Relaxed structures from a DFT study of Al(CH3)3 adsorbed on Mo(321) precovered with 1.8 acac per nm²

They can include metastable forms and reference structures, such as a clean host or a free molecule. Learned potentials proposed many of the starting structures, and made any amorphous part.

A slab (C15H21Mo99O6), relaxed in rev-vdW-DF2 with the first 45 atoms held:
141
Lattice="13.6343 0 0 -5.9991 12.2436 0 0 0 30" pbc="T T F"
Mo 0 0 6
Mo 2.363 1.36 6
Mo 4.727 2.721 6
Mo 7.09 4.081 6
Mo 9.453 5.442 6
Mo -1.818 6.802 6
Mo 0.545 8.162 6
Mo 2.909 9.523 6
Mo 5.272 10.883 6
Mo 9.271 0.291 6.841
Mo 11.635 1.652 6.841
Mo 0.364 3.012 6.841
Mo 2.727 4.373 6.841
Mo 5.09 5.733 6.841
Mo 7.453 7.093 6.841
Mo -3.818 8.454 6.841
Mo -1.454 9.814 6.841
Mo 0.909 11.175 6.841
Mo 4.908 0.583 7.683
Mo 7.272 1.943 7.683
Mo 9.635 3.304 7.683
Mo -1.636 4.664 7.683
Mo 0.727 6.025 7.683
Mo 3.09 7.385 7.683
Mo 5.454 8.745 7.683
Mo 7.817 10.106 7.683
Mo -3.454 11.466 7.683
Mo 0.545 0.875 8.525
Mo 2.909 2.235 8.525
Mo 5.272 3.595 8.525
Mo 7.635 4.956 8.525
Mo 9.998 6.316 8.525
Mo -1.272 7.677 8.525
Mo 1.091 9.037 8.525
Mo 3.454 10.397 8.525
Mo 5.817 11.758 8.525
Mo 9.817 1.166 9.366
Mo 12.18 2.526 9.366
Mo 0.909 3.887 9.366
Mo 3.272 5.247 9.366
Mo 5.636 6.608 9.366
Mo 7.999 7.968 9.366
Mo -3.272 9.328 9.366
Mo -0.909 10.689 9.366
Mo 1.454 12.049 9.366
Mo 3.084 0.114 10.217
Mo 5.456 1.472 10.219
Mo 7.827 2.828 10.219
Mo 10.185 4.185 10.221
Mo -1.094 5.562 10.222
Mo 1.269 6.925 10.22
Mo 3.632 8.285 10.218
Mo 6.003 9.628 10.223
Mo -5.276 10.999 10.21
Mo 12.383 0.403 11.027
Mo 8.213 5.848 11.043
Mo -3.079 7.199 11.03
Mo 4.022 11.3 11.047
Mo 1.111 1.785 11.065
Mo 3.476 3.143 11.063
Mo 5.847 4.497 11.068
Mo -0.721 8.585 11.083
Mo 1.656 9.95 11.079
Mo 7.994 0.687 11.898
Mo 10.368 2.049 11.913
Mo -0.892 3.427 11.927
Mo 1.475 4.805 11.895
Mo 3.827 6.169 11.898
Mo 6.185 7.477 11.861
Mo 8.551 8.848 11.916
Mo -2.744 10.207 11.879
Mo -0.393 11.584 11.87
Mo 6.541 10.474 12.739
Mo 3.669 0.959 12.774
Mo 6.018 2.313 12.766
Mo 8.371 3.704 12.787
Mo 10.751 5.062 12.757
Mo -0.538 6.436 12.796
Mo 1.821 7.795 12.772
Mo 4.204 9.175 12.764
Mo -4.694 11.867 12.791
Mo 12.92 1.217 13.533
Mo 1.66 2.61 13.478
Mo 3.959 3.954 13.475
Mo 6.298 5.337 13.46
Mo -0.201 9.476 13.465
Mo 2.108 10.826 13.46
Mo 8.699 6.751 13.571
Mo -2.564 8.047 13.551
Mo 4.533 12.224 13.577
Mo 1.993 5.603 14.217
Mo 4.402 7.012 14.215
Mo 10.847 3.004 14.279
Mo -0.286 4.19 14.273
Mo 6.688 8.315 14.319
Mo -4.605 9.841 14.279
Mo 6.142 0.218 14.391
Mo 8.544 1.615 14.37
Mo -2.167 10.985 14.356
C 11.883 0.598 15.602
C 9.95 7.415 15.603
C -0.763 1.691 15.737
C 10.416 0.686 15.827
O -1.239 3.021 15.778
C 8.473 7.523 15.807
C -2.686 8.489 15.761
O 7.1 1.308 15.911
O 9.899 2.001 15.933
O 7.928 8.841 15.88
O -3.179 9.81 15.854
H 6.297 11.884 15.939
H 10.333 6.451 15.956
O -1.142 12.01 15.977
H 0.788 0.434 16.533
H 1.209 2.167 16.503
H -1.096 7.228 16.505
H -0.72 8.965 16.543
C 0.392 1.448 16.681
C -1.522 8.223 16.692
H 4.259 10.971 16.714
H 8.312 5.611 16.778
H 6.832 6.598 16.885
C 7.932 6.634 16.907
H 2.786 11.947 16.886
C 3.883 11.989 16.892
H 7.44 3.693 16.965
C 6.713 1.722 17.099
C 4.728 0.212 17.208
H -3.351 12.026 17.428
C 5.601 1.166 17.734
H 0.054 1.555 17.729
C 7.485 2.852 17.68
H -1.858 8.276 17.746
H 8.55 2.595 17.784
H 10.218 0.076 17.893
H 8.254 7.012 17.895
C -2.415 11.915 17.996
H -2.29 10.834 18.164
H 7.071 3.172 18.643
H 5.379 1.532 18.735
H 3.493 0.181 18.962

A slab (C15H21Mo99O6), relaxed in rev-vdW-DF2 with the first 45 atoms held:
141
Lattice="13.6343 0 0 -5.9991 12.2436 0 0 0 30" pbc="T T F"
Mo 0 0 6
Mo 2.363 1.36 6
Mo 4.727 2.721 6
Mo 7.09 4.081 6
Mo 9.453 5.442 6
Mo -1.818 6.802 6
Mo 0.545 8.162 6
Mo 2.909 9.523 6
Mo 5.272 10.883 6
Mo 9.271 0.291 6.841
Mo 11.635 1.652 6.841
Mo 0.364 3.012 6.841
Mo 2.727 4.373 6.841
Mo 5.09 5.733 6.841
Mo 7.453 7.093 6.841
Mo -3.818 8.454 6.841
Mo -1.454 9.814 6.841
Mo 0.909 11.175 6.841
Mo 4.908 0.583 7.683
Mo 7.272 1.943 7.683
Mo 9.635 3.304 7.683
Mo -1.636 4.664 7.683
Mo 0.727 6.025 7.683
Mo 3.09 7.385 7.683
Mo 5.454 8.745 7.683
Mo 7.817 10.106 7.683
Mo -3.454 11.466 7.683
Mo 0.545 0.875 8.525
Mo 2.909 2.235 8.525
Mo 5.272 3.595 8.525
Mo 7.635 4.956 8.525
Mo 9.998 6.316 8.525
Mo -1.272 7.677 8.525
Mo 1.091 9.037 8.525
Mo 3.454 10.397 8.525
Mo 5.817 11.758 8.525
Mo 9.817 1.166 9.366
Mo 12.18 2.526 9.366
Mo 0.909 3.887 9.366
Mo 3.272 5.247 9.366
Mo 5.636 6.608 9.366
Mo 7.999 7.968 9.366
Mo -3.272 9.328 9.366
Mo -0.909 10.689 9.366
Mo 1.454 12.049 9.366
Mo 3.086 0.122 10.225
Mo 5.449 1.483 10.216
Mo 7.824 2.831 10.218
Mo 10.179 4.192 10.219
Mo -1.098 5.559 10.222
Mo 1.27 6.91 10.223
Mo 3.633 8.278 10.219
Mo 6.004 9.623 10.214
Mo -5.271 11.002 10.214
Mo 12.378 0.394 11.027
Mo 8.217 5.853 11.046
Mo -3.075 7.205 11.027
Mo 4.023 11.292 11.039
Mo 1.1 1.786 11.078
Mo 3.472 3.153 11.073
Mo 5.845 4.502 11.07
Mo -0.712 8.588 11.077
Mo 1.661 9.937 11.068
Mo 8.006 0.686 11.863
Mo 10.364 2.049 11.915
Mo -0.925 3.402 11.887
Mo 1.432 4.778 11.883
Mo 3.806 6.154 11.915
Mo 6.187 7.482 11.852
Mo 8.549 8.853 11.912
Mo -2.72 10.231 11.921
Mo -0.355 11.613 11.893
Mo 6.548 10.475 12.742
Mo 3.658 0.984 12.78
Mo 6.032 2.345 12.768
Mo 8.37 3.71 12.767
Mo 10.768 5.057 12.768
Mo -0.526 6.399 12.791
Mo 1.815 7.756 12.769
Mo 4.222 9.151 12.778
Mo -4.72 11.887 12.791
Mo 12.892 1.239 13.544
Mo 1.627 2.669 13.466
Mo 3.947 3.993 13.462
Mo 6.306 5.362 13.456
Mo -2.539 8.031 13.539
Mo -0.187 9.419 13.477
Mo 2.121 10.782 13.458
Mo 8.718 6.771 13.573
Mo 4.519 12.199 13.562
Mo 6.208 0.197 14.218
Mo 8.526 1.542 14.319
Mo 10.848 3.026 14.282
Mo 4.434 7.029 14.27
Mo 6.722 8.32 14.345
Mo -4.624 9.832 14.267
Mo -2.158 10.986 14.266
Mo -0.321 4.187 14.368
Mo 1.97 5.646 14.38
C 11.786 0.581 15.606
C -3.634 7.45 15.613
C 10.312 0.678 15.804
C 12.78 1.658 15.756
O -1.343 2.983 15.843
C 8.52 7.528 15.816
C -2.646 8.537 15.753
O -3.124 9.864 15.805
O 9.769 1.993 15.896
O 3.13 6.587 15.899
O 7.961 8.836 15.921
H 6.179 11.859 15.946
O 0.72 5.223 15.99
H 10.402 6.495 15.971
H 0.738 0.397 16.498
H 1.121 2.133 16.518
H -1.017 7.322 16.468
H -0.701 9.07 16.535
C 0.317 1.396 16.678
H 8.349 5.565 16.708
C -1.474 8.297 16.678
H 4.084 10.966 16.678
H 6.883 6.556 16.85
C 7.983 6.588 16.879
H 2.652 12.009 16.854
C 3.753 11.998 16.867
C 2.878 6.841 17.166
C 0.744 5.529 17.271
H 3.98 8.659 17.271
H -1.346 5.193 17.597
H -0.01 1.456 17.735
H -1.805 8.325 17.734
C 1.758 6.321 17.819
C 3.868 7.723 17.847
H 10.098 0.067 17.87
H 8.303 6.924 17.884
H 4.861 7.244 17.859
C -0.382 4.999 18.094
H -0.308 3.904 18.187
H 1.661 6.563 18.876
H 3.57 7.958 18.875
H -0.387 5.446 19.095

A slab (AlC18H30Mo99O6), relaxed in rev-vdW-DF2 with the first 45 atoms held:
154
Lattice="13.6343 0 0 -5.9991 12.2436 0 0 0 27.5" pbc="T T F"
Mo 0 0 6
Mo 2.363 1.36 6
Mo 4.727 2.721 6
Mo 7.09 4.081 6
Mo 9.453 5.442 6
Mo -1.818 6.802 6
Mo 0.545 8.162 6
Mo 2.909 9.523 6
Mo 5.272 10.883 6
Mo 9.271 0.291 6.841
Mo 11.635 1.652 6.841
Mo 0.364 3.012 6.841
Mo 2.727 4.373 6.841
Mo 5.09 5.733 6.841
Mo 7.453 7.093 6.841
Mo -3.818 8.454 6.841
Mo -1.454 9.814 6.841
Mo 0.909 11.175 6.841
Mo 4.908 0.583 7.683
Mo 7.272 1.943 7.683
Mo 9.635 3.304 7.683
Mo -1.636 4.664 7.683
Mo 0.727 6.025 7.683
Mo 3.09 7.385 7.683
Mo 5.454 8.745 7.683
Mo 7.817 10.106 7.683
Mo -3.454 11.466 7.683
Mo 0.545 0.875 8.525
Mo 2.909 2.235 8.525
Mo 5.272 3.595 8.525
Mo 7.635 4.956 8.525
Mo 9.998 6.316 8.525
Mo -1.272 7.677 8.525
Mo 1.091 9.037 8.525
Mo 3.454 10.397 8.525
Mo 5.817 11.758 8.525
Mo 9.817 1.166 9.366
Mo 12.18 2.526 9.366
Mo 0.909 3.887 9.366
Mo 3.272 5.247 9.366
Mo 5.636 6.608 9.366
Mo 7.999 7.968 9.366
Mo -3.272 9.328 9.366
Mo -0.909 10.689 9.366
Mo 1.454 12.049 9.366
Mo 3.083 0.121 10.228
Mo 5.448 1.472 10.204
Mo 7.822 2.832 10.216
Mo 10.171 4.189 10.223
Mo -1.097 5.56 10.225
Mo 1.271 6.912 10.225
Mo 3.625 8.278 10.216
Mo 6 9.621 10.218
Mo -5.279 11.005 10.21
Mo 12.377 0.398 11.027
Mo 8.214 5.851 11.046
Mo -3.081 7.195 11.026
Mo 4.02 11.296 11.037
Mo 1.101 1.786 11.073
Mo 3.477 3.151 11.063
Mo 5.824 4.502 11.077
Mo -0.718 8.593 11.076
Mo 1.656 9.944 11.069
Mo 6.182 7.5 11.835
Mo 8.009 0.687 11.861
Mo 10.362 2.054 11.916
Mo -0.93 3.407 11.881
Mo 1.454 4.777 11.894
Mo 3.812 6.155 11.93
Mo 8.545 8.85 11.906
Mo -2.748 10.206 11.878
Mo -0.381 11.598 11.897
Mo 6.025 2.314 12.739
Mo 6.55 10.479 12.74
Mo 3.645 0.966 12.755
Mo 8.366 3.716 12.802
Mo 10.771 5.056 12.771
Mo -0.528 6.402 12.779
Mo 1.81 7.763 12.758
Mo 4.22 9.153 12.778
Mo -4.702 11.866 12.79
Mo 1.611 2.657 13.436
Mo 12.882 1.245 13.532
Mo 6.313 5.396 13.46
Mo -2.553 8.058 13.521
Mo -0.202 9.446 13.474
Mo 2.101 10.805 13.455
Mo 3.983 3.975 13.61
Mo 8.717 6.765 13.571
Mo 4.518 12.202 13.555
Mo 6.199 0.219 14.275
Mo 8.536 1.532 14.348
Mo 10.861 3.025 14.295
Mo 4.441 7.049 14.277
Mo 6.728 8.299 14.34
Mo -4.594 9.845 14.272
Mo -2.132 11.03 14.342
Mo -0.323 4.188 14.368
Mo 1.95 5.678 14.363
Al 6.094 3.223 15.265
C 11.799 0.571 15.599
H 3.029 3.417 15.596
C -3.65 7.447 15.592
C -2.657 8.527 15.744
C 10.326 0.679 15.803
C 12.793 1.646 15.756
O -1.323 2.972 15.85
C 8.507 7.551 15.815
O -3.148 9.842 15.837
O 9.802 1.998 15.912
H 10.373 6.485 15.944
O 3.117 6.618 15.885
O 7.956 8.864 15.904
H 6.19 11.846 15.932
C 4.081 3.386 15.98
O 0.722 5.218 15.987
C -1.141 11.969 16.149
H 5.692 0.466 16.345
H -1.081 7.246 16.447
H 3.948 0.257 16.488
H 0.754 0.378 16.479
H 1.133 2.117 16.523
H 4.129 2.404 16.48
H -0.657 8.966 16.473
C -1.475 8.25 16.647
C 0.332 1.374 16.672
H 4.158 4.182 16.737
H 4.078 10.963 16.668
H 8.359 5.622 16.771
H -0.946 11.136 16.84
H 6.888 6.605 16.896
C 7.988 6.646 16.911
H 2.663 12.026 16.865
C 3.764 11.998 16.867
C 6.948 3.249 17.074
H 8.046 3.276 17.067
C 2.901 6.808 17.171
C 0.757 5.508 17.272
H 4.077 8.578 17.32
H 6.637 2.354 17.64
H 6.575 4.129 17.625
H -1.329 5.15 17.609
H 0.007 1.421 17.73
H -1.779 8.318 17.71
C 1.786 6.278 17.824
H 10.123 0.057 17.868
H 8.318 7.019 17.899
H 4.897 7.117 17.88
C 3.924 7.636 17.873
C -0.36 4.967 18.101
H -0.273 3.873 18.196
H 1.71 6.487 18.89
H 3.632 7.857 18.906
H -0.364 5.415 19.102

A slab (AlC18H30Mo99O6), relaxed in rev-vdW-DF2 with the first 45 atoms held:
154
Lattice="13.6343 0 0 -5.9991 12.2436 0 0 0 27.5" pbc="T T F"
Mo 0 0 6
Mo 2.363 1.36 6
Mo 4.727 2.721 6
Mo 7.09 4.081 6
Mo 9.453 5.442 6
Mo -1.818 6.802 6
Mo 0.545 8.162 6
Mo 2.909 9.523 6
Mo 5.272 10.883 6
Mo 9.271 0.291 6.841
Mo 11.635 1.652 6.841
Mo 0.364 3.012 6.841
Mo 2.727 4.373 6.841
Mo 5.09 5.733 6.841
Mo 7.453 7.093 6.841
Mo -3.818 8.454 6.841
Mo -1.454 9.814 6.841
Mo 0.909 11.175 6.841
Mo 4.908 0.583 7.683
Mo 7.272 1.943 7.683
Mo 9.635 3.304 7.683
Mo -1.636 4.664 7.683
Mo 0.727 6.025 7.683
Mo 3.09 7.385 7.683
Mo 5.454 8.745 7.683
Mo 7.817 10.106 7.683
Mo -3.454 11.466 7.683
Mo 0.545 0.875 8.525
Mo 2.909 2.235 8.525
Mo 5.272 3.595 8.525
Mo 7.635 4.956 8.525
Mo 9.998 6.316 8.525
Mo -1.272 7.677 8.525
Mo 1.091 9.037 8.525
Mo 3.454 10.397 8.525
Mo 5.817 11.758 8.525
Mo 9.817 1.166 9.366
Mo 12.18 2.526 9.366
Mo 0.909 3.887 9.366
Mo 3.272 5.247 9.366
Mo 5.636 6.608 9.366
Mo 7.999 7.968 9.366
Mo -3.272 9.328 9.366
Mo -0.909 10.689 9.366
Mo 1.454 12.049 9.366
Mo 3.094 0.103 10.219
Mo 5.449 1.478 10.21
Mo 7.812 2.836 10.219
Mo 10.182 4.197 10.223
Mo -1.088 5.551 10.225
Mo 1.272 6.906 10.223
Mo 3.628 8.284 10.216
Mo 5.997 9.645 10.217
Mo -5.276 11 10.217
Mo 1.117 1.777 11.04
Mo 3.476 3.122 11.022
Mo -0.703 8.566 11.042
Mo 1.646 9.92 11.02
Mo 12.385 0.428 11.08
Mo 5.839 4.504 11.065
Mo 8.203 5.867 11.056
Mo -3.066 7.225 11.084
Mo 4.012 11.309 11.08
Mo 7.982 0.686 11.879
Mo 10.335 2.067 11.873
Mo -0.916 3.409 11.904
Mo 1.456 4.767 11.916
Mo 3.823 6.14 11.91
Mo 6.187 7.503 11.855
Mo 8.532 8.883 11.898
Mo -2.726 10.197 11.864
Mo -0.354 11.567 11.909
Mo 3.645 0.95 12.743
Mo 6.042 2.339 12.792
Mo 8.396 3.698 12.772
Mo 10.742 5.043 12.778
Mo -0.533 6.42 12.792
Mo 1.84 7.781 12.751
Mo 4.191 9.154 12.768
Mo 6.561 10.498 12.77
Mo -4.691 11.906 12.76
Mo 12.837 1.303 13.459
Mo 4.021 3.932 13.519
Mo 6.391 5.342 13.462
Mo 8.675 6.715 13.508
Mo -2.625 8.078 13.484
Mo 2.179 10.768 13.538
Mo 4.532 12.194 13.462
Mo 1.628 2.692 13.574
Mo -0.183 9.469 13.553
Mo 6.132 0.302 14.291
Mo 1.937 5.702 14.287
Mo 4.389 6.883 14.251
Mo 6.65 8.325 14.271
Mo -4.467 9.809 14.304
Mo -2.184 11.078 14.307
Mo 8.568 1.46 14.354
Mo 10.87 2.95 14.4
Mo -0.364 4.326 14.376
C 3.023 3.283 15.608
C 1.102 10.101 15.603
C 3.993 4.386 15.726
O 7.569 0.264 15.847
C 1.557 3.345 15.813
O 3.501 5.711 15.783
C -0.372 10.16 15.788
C 2.079 11.191 15.751
H 3.451 2.327 15.926
O -1.759 3.964 15.944
O 1.021 4.654 15.929
H 1.514 9.14 15.93
O -0.949 11.461 15.906
O 9.591 2.467 15.981
H 5.524 8.682 16.118
Al 8.514 7.995 16.183
H -5.196 10.989 16.233
H 6 4.865 16.411
H 5.568 3.141 16.495
H 3.664 9.942 16.514
H 4.054 11.678 16.512
C 5.181 4.16 16.634
C 6.411 8.193 16.611
C -4.654 10.09 16.608
H 1.443 1.376 16.674
H -0.447 8.2 16.667
C 3.248 10.945 16.68
H -0.069 2.293 16.821
H -1.991 9.069 16.752
C -0.901 9.188 16.825
C 1.026 2.377 16.856
H 6.051 7.245 17.038
H -3.657 10.403 16.953
C -2.039 4.215 17.207
C 9.538 2.797 17.256
H -1.076 6.105 17.282
H 6.611 8.886 17.447
H 7.435 2.582 17.526
H 8.425 9.821 17.526
H 8.913 5.901 17.634
H 4.882 4.293 17.692
C 9.195 6.961 17.716
H 2.92 11.018 17.735
C 10.5 3.623 17.837
H -3.342 7.009 17.785
H -0.649 9.538 17.844
H 1.327 2.7 17.871
C -1.166 5.2 17.905
C 8.37 2.29 18.03
H -0.143 4.814 18.023
H 8.364 1.19 18.06
H 8.781 7.352 18.661
H 10.348 3.882 18.884
H -1.581 5.468 18.883
H 8.372 2.688 19.052

A slab (AlC18H30Mo99O6), relaxed in rev-vdW-DF2 with the first 45 atoms held:
154
Lattice="13.6343 0 0 -5.9991 12.2436 0 0 0 27.5" pbc="T T F"
Mo 0 0 6
Mo 2.363 1.36 6
Mo 4.727 2.721 6
Mo 7.09 4.081 6
Mo 9.453 5.442 6
Mo -1.818 6.802 6
Mo 0.545 8.162 6
Mo 2.909 9.523 6
Mo 5.272 10.883 6
Mo 9.271 0.291 6.841
Mo 11.635 1.652 6.841
Mo 0.364 3.012 6.841
Mo 2.727 4.373 6.841
Mo 5.09 5.733 6.841
Mo 7.453 7.093 6.841
Mo -3.818 8.454 6.841
Mo -1.454 9.814 6.841
Mo 0.909 11.175 6.841
Mo 4.908 0.583 7.683
Mo 7.272 1.943 7.683
Mo 9.635 3.304 7.683
Mo -1.636 4.664 7.683
Mo 0.727 6.025 7.683
Mo 3.09 7.385 7.683
Mo 5.454 8.745 7.683
Mo 7.817 10.106 7.683
Mo -3.454 11.466 7.683
Mo 0.545 0.875 8.525
Mo 2.909 2.235 8.525
Mo 5.272 3.595 8.525
Mo 7.635 4.956 8.525
Mo 9.998 6.316 8.525
Mo -1.272 7.677 8.525
Mo 1.091 9.037 8.525
Mo 3.454 10.397 8.525
Mo 5.817 11.758 8.525
Mo 9.817 1.166 9.366
Mo 12.18 2.526 9.366
Mo 0.909 3.887 9.366
Mo 3.272 5.247 9.366
Mo 5.636 6.608 9.366
Mo 7.999 7.968 9.366
Mo -3.272 9.328 9.366
Mo -0.909 10.689 9.366
Mo 1.454 12.049 9.366
Mo 3.091 0.114 10.232
Mo 5.45 1.466 10.213
Mo 7.816 2.845 10.199
Mo 10.178 4.193 10.22
Mo -1.093 5.557 10.217
Mo 1.275 6.916 10.219
Mo 3.634 8.285 10.221
Mo 5.996 9.642 10.212
Mo -5.276 11.003 10.223
Mo 3.485 3.134 11.03
Mo 5.837 4.47 11.026
Mo -0.709 8.577 11.035
Mo 12.387 0.431 11.067
Mo 1.104 1.774 11.077
Mo 8.196 5.879 11.076
Mo -3.065 7.218 11.066
Mo 1.649 9.937 11.085
Mo 4.008 11.294 11.056
Mo 7.978 0.692 11.843
Mo 10.347 2.058 11.879
Mo -0.916 3.424 11.915
Mo 1.462 4.759 11.853
Mo 3.832 6.136 11.91
Mo 6.165 7.5 11.912
Mo 8.546 8.874 11.906
Mo -2.725 10.204 11.855
Mo -0.361 11.582 11.949
Mo 3.652 1.031 12.742
Mo 6.024 2.336 12.748
Mo 8.374 3.678 12.776
Mo 10.734 5.04 12.756
Mo -0.497 6.406 12.773
Mo 1.835 7.744 12.758
Mo 4.2 9.152 12.79
Mo 6.562 10.481 12.752
Mo -4.673 11.85 12.774
Mo 1.614 2.659 13.429
Mo -2.573 8.061 13.447
Mo 4.463 12.204 13.437
Mo 6.37 5.313 13.531
Mo 8.704 6.704 13.463
Mo 12.867 1.264 13.566
Mo 4.003 4.05 13.558
Mo -0.236 9.404 13.554
Mo 2.192 10.859 13.559
Mo 6.256 0.212 14.301
Mo 8.538 1.608 14.327
Mo -0.307 4.319 14.272
Mo 1.999 5.579 14.338
Mo 4.325 7.106 14.291
Mo -4.544 9.658 14.308
Mo -2.251 10.992 14.336
Mo 10.884 2.943 14.369
Mo 6.749 8.298 14.369
Al 6.481 11.372 15.275
O 1.359 10.958 15.505
H 0.336 1.68 15.586
C 5.282 4.65 15.598
C 0.67 9.743 15.672
C 3.808 4.731 15.799
C 6.271 5.734 15.751
O -1.18 12.207 15.824
H 5.682 3.682 15.921
O -1.598 3.829 15.91
O 3.251 6.037 15.914
O 5.778 7.052 15.852
C -0.167 0.789 16.032
O 9.638 2.427 15.972
H 2.493 8.627 15.966
C -0.725 9.829 16.066
C 8.28 9.071 16.306
H 1.014 7.739 16.42
C 1.498 8.728 16.426
C -1.502 10.991 16.391
H 0.674 0.237 16.489
H 7.84 4.45 16.476
H 8.272 6.17 16.486
H -1.124 8.905 16.495
H 3.639 2.75 16.647
H 9.225 8.546 16.561
C 7.449 5.459 16.662
H 7.468 8.445 16.718
H 12.799 1.161 16.827
H 2.161 3.728 16.784
C 3.26 3.766 16.834
H 5.151 9.659 16.79
H 8.244 10.011 16.886
C 5.469 10.711 16.863
H 4.545 11.315 16.926
C -1.804 3.949 17.209
C 9.732 2.574 17.28
H -3.213 11.789 17.43
H -0.791 5.806 17.469
H 1.632 9.054 17.475
C -2.403 11.062 17.59
H 7.67 2.217 17.728
H 7.139 5.539 17.722
H 0.203 4.386 17.816
H -2.842 10.08 17.812
H 6.027 10.841 17.805
H 8.714 0.796 17.879
C 10.757 3.328 17.857
H 3.558 4.083 17.851
C -0.813 4.801 17.927
C 8.668 1.884 18.065
H -1.826 11.389 18.475
H 10.717 3.445 18.94
H -1.049 4.893 18.994
H 8.767 2.069 19.141

A slab (AlC18H30Mo99O6), relaxed in rev-vdW-DF2 with the first 45 atoms held:
154
Lattice="13.6343 0 0 -5.9991 12.2436 0 0 0 27.5" pbc="T T F"
Mo 0 0 6
Mo 2.363 1.36 6
Mo 4.727 2.721 6
Mo 7.09 4.081 6
Mo 9.453 5.442 6
Mo -1.818 6.802 6
Mo 0.545 8.162 6
Mo 2.909 9.523 6
Mo 5.272 10.883 6
Mo 9.271 0.291 6.841
Mo 11.635 1.652 6.841
Mo 0.364 3.012 6.841
Mo 2.727 4.373 6.841
Mo 5.09 5.733 6.841
Mo 7.453 7.093 6.841
Mo -3.818 8.454 6.841
Mo -1.454 9.814 6.841
Mo 0.909 11.175 6.841
Mo 4.908 0.583 7.683
Mo 7.272 1.943 7.683
Mo 9.635 3.304 7.683
Mo -1.636 4.664 7.683
Mo 0.727 6.025 7.683
Mo 3.09 7.385 7.683
Mo 5.454 8.745 7.683
Mo 7.817 10.106 7.683
Mo -3.454 11.466 7.683
Mo 0.545 0.875 8.525
Mo 2.909 2.235 8.525
Mo 5.272 3.595 8.525
Mo 7.635 4.956 8.525
Mo 9.998 6.316 8.525
Mo -1.272 7.677 8.525
Mo 1.091 9.037 8.525
Mo 3.454 10.397 8.525
Mo 5.817 11.758 8.525
Mo 9.817 1.166 9.366
Mo 12.18 2.526 9.366
Mo 0.909 3.887 9.366
Mo 3.272 5.247 9.366
Mo 5.636 6.608 9.366
Mo 7.999 7.968 9.366
Mo -3.272 9.328 9.366
Mo -0.909 10.689 9.366
Mo 1.454 12.049 9.366
Mo 3.091 0.115 10.228
Mo 5.449 1.488 10.222
Mo 7.818 2.841 10.205
Mo 10.177 4.193 10.219
Mo -1.091 5.549 10.236
Mo 1.27 6.916 10.207
Mo 3.634 8.283 10.198
Mo 6.002 9.639 10.217
Mo -5.263 10.993 10.223
Mo 1.112 1.771 11.029
Mo -3.065 7.213 11.046
Mo -0.709 8.564 11.019
Mo 12.388 0.423 11.075
Mo 3.469 3.135 11.061
Mo 5.828 4.499 11.086
Mo 8.214 5.871 11.078
Mo 1.661 9.938 11.062
Mo 4.03 11.319 11.067
Mo 8.009 0.71 11.847
Mo 3.808 6.127 11.848
Mo 10.355 2.077 11.917
Mo -0.921 3.383 11.872
Mo 1.463 4.781 11.937
Mo 6.151 7.496 11.862
Mo 8.542 8.846 11.891
Mo -2.718 10.202 11.913
Mo -0.348 11.579 11.907
Mo 3.662 0.971 12.747
Mo -0.533 6.426 12.723
Mo 6.008 2.336 12.763
Mo 8.356 3.697 12.766
Mo 10.775 5.072 12.786
Mo 1.844 7.784 12.77
Mo 4.209 9.126 12.761
Mo 6.576 10.473 12.759
Mo -4.716 11.848 12.78
Mo 12.854 1.272 13.462
Mo 1.614 2.635 13.518
Mo 6.331 5.393 13.478
Mo 8.668 6.751 13.453
Mo -0.16 9.377 13.534
Mo 2.209 10.795 13.452
Mo 4.51 12.154 13.478
Mo 3.99 4.041 13.59
Mo -2.546 8.134 13.579
Mo 6.237 0.073 14.253
Mo 8.507 1.502 14.286
Mo 2.067 5.674 14.298
Mo 4.344 7.052 14.294
Mo -2.239 11.147 14.274
Mo 10.917 3.047 14.387
Mo -0.404 4.164 14.376
Mo 6.718 8.384 14.373
Mo -4.542 9.758 14.38
Al 8.42 3.938 15.495
C 2.701 3.038 15.623
O 3.323 4.285 15.576
C -1.199 8.749 15.6
C -0.21 9.843 15.728
O 0.686 5.384 15.845
C -2.666 8.847 15.829
O -0.688 11.175 15.784
C 1.254 3.015 15.884
H -0.787 7.791 15.939
O 5.41 7.875 15.947
O 7.638 9.457 15.92
O -3.184 10.165 15.937
H 4.531 1.944 15.976
H 7.968 0.899 16.346
H 3.05 1.02 16.338
H 0.922 2.058 16.303
C 3.513 2.018 16.389
C 7.775 2.007 16.412
C 0.448 4.129 16.38
C 10.366 3.77 16.503
H 6.341 5.186 16.462
H 1.347 8.581 16.506
H 1.772 10.312 16.478
H 6.699 2.127 16.61
H 10.983 4.678 16.554
H 11.017 2.882 16.695
C 7.407 5.119 16.746
H -2.832 6.902 16.739
C 0.954 9.596 16.662
H 7.802 6.147 16.777
C -3.193 7.925 16.913
H 9.344 7.898 16.928
H -5.714 11.83 17.045
C 7.245 9.826 17.123
C 5.306 8.252 17.205
H 8.32 2.281 17.332
H 9.708 3.793 17.388
H 3.583 2.323 17.451
H 3.239 7.779 17.459
H 0.624 9.701 17.714
C 7.995 10.962 17.728
C -0.131 4.114 17.762
H 7.445 4.708 17.772
C 6.16 9.21 17.754
H -4.566 10.729 17.807
H -0.912 4.877 17.878
H -2.836 8.261 17.905
H -0.557 3.13 18.002
H 4.354 6.505 17.971
C 4.203 7.598 17.965
H 0.666 4.329 18.498
H 7.592 11.235 18.71
H 5.949 9.524 18.776
H 4.144 7.962 18.998
